{"formula": "Rb2Cu(H2P2O7)2·2H2O", "sg": "P-1", "xc": "DFT-r2SCAN", "formation energy [eV per atom]": -1.80}
{"formula": "Hg3BeTe4", "sg": "P-43m", "xc": "r2SCAN+rVV10", "formation energy [eV per atom]": -0.21}
{"formula": "KFeSe2", "sg": "C2/c", "xc": "r2SCAN+rVV10", "formation energy [eV per atom]": -0.91}
{"formula": "KCr3S5", "sg": "C2/m", "xc": "DFT-r2SCAN", "formation energy [eV per atom]": -1.18}
{"formula": "shandite-type Rh3Tl2S2", "xc": "DFT-r2SCAN", "formation energy [eV per atom]": -0.41}
{"formula": "TlNdTe2", "sg": "R-3m", "xc": "r2SCAN+rVV10", "formation energy [eV per atom]": -1.25}
{"formula": "Ba4LaIr3O12", "sg": "C2/m", "xc": "DFT-r2SCAN", "formation energy [eV per atom]": -2.19}
{"formula": "tetragonal Mg2CoH5", "observed": "formation enthalpy = -215 kJ/mol", "xc": "DFT-r2SCAN", "formation energy [eV per atom]": -0.30}
{"formula": "Ba3Tm2O5Cl2", "sg": "I4/mmm", "xc": "DFT-r2SCAN", "formation energy [eV per atom]": -3.40}
{"formula": "TlScSe2", "sg": "R-3m", "xc": "r2SCAN+rVV10", "formation energy [eV per atom]": -1.46}
{"formula": "CaAgScF6", "sg": "P42nm", "xc": "DFT-r2SCAN", "formation energy [eV per atom]": -3.53}
{"formula": "Mn2GeSe4 olivine", "xc": "DFT-r2SCAN", "formation energy [eV per atom]": -0.67}
{"formula": "Cd2TeS", "sg": "I-42d", "xc": "r2SCAN+rVV10", "formation energy [eV per atom]": -0.63}
{"formula": "Ce7Ir3", "sg": "P63mc", "xc": "DFT-r2SCAN", "formation energy [eV per atom]": -0.57}
{"formula": "SrThBr6", "sg": "Pmma", "xc": "r2SCAN+rVV10", "formation energy [eV per atom]": -2.11}
{"formula": "Ba2NiP2", "sg": "C2/m", "xc": "r2SCAN+rVV10", "formation energy [eV per atom]": -0.99}
{"formula": "Fe2HfSi", "sg": "Fm-3m", "xc": "DFT-r2SCAN", "formation energy [eV per atom]": -0.33}
{"formula": "Mn3TeO8", "sg": "P1", "xc": "r2SCAN+U", "formation energy [eV per atom]": -1.68}
{"formula": "TlSbF6", "sg": "R-3m", "xc": "DFT-r2SCAN", "formation energy [eV per atom]": -2.47}
{"formula": "Ca2MgRuO6", "sg": "P21/c", "xc": "DFT-r2SCAN", "formation energy [eV per atom]": -2.37}
{"formula": "GeVF4", "sg": "Pmn21", "xc": "r2SCAN+U", "formation energy [eV per atom]": -2.44}
{"formula": "SrGeSe2", "sg": "Pmc21", "xc": "r2SCAN+rVV10", "formation energy [eV per atom]": -1.29}
{"formula": "Al8C3N4", "sg": "R-3m", "xc": "DFT-r2SCAN", "formation energy [eV per atom]": -0.86}
{"formula": "BaMgNiF6", "sg": "P-31c", "xc": "r2SCAN+U", "formation energy [eV per atom]": -3.44}